| crystal | symmetry | case | theory | remark | grain-interior phonon thermal conductivity parallel to a at 100 nm grain size [W/mK] | b-axis lattice thermal conductivity of a single 100 nm grain [W/mK] | lattice thermal conductivity κL of an individual 100 nm crystallite along the c axis [W/mK] |
|---|---|---|---|---|---|---|---|
| CuMnSe4SnZn | I-4 | absolute temperature 300 K | r²SCAN+rVV10 | - | 1.1 | 1.1 | 0.72 |
| AlMnNd3S7 | P63 | absolute temperature 600 K | DFT (r2SCAN) | - | 0.78 | 0.78 | 1.1 |
| CaMn4O12Y3 | Pm | absolute temperature 300 K | r²SCAN+U | metallic, and in good metals electrons carry most of the heat; the lattice part leaves out scattering by electrons, so may be too high | 3.6 | 4.2 | 3.5 |
| SnSe2 | I-42d | at 300 K | r²SCAN+rVV10 | - | 0.87 | 0.87 | 1.5 |
| F8MgNi3 | R-3m | absolute temperature 300 K | r²SCAN+U+rVV10 | - | 13 | 13 | 2.7 |
| Sr7CaPt2O12 | R32 | at 300 K | DFT (r2SCAN) | - | 2.7 | 2.7 | 3.4 |
| O2RbYb | R-3m | absolute temperature 600 K | DFT (r2SCAN) | - | 4.2 | 4.2 | 2.0 |
| BiCrO6Ti | P42nm | absolute temperature 300 K | r²SCAN+U | - | 5.8 | 5.8 | 5.6 |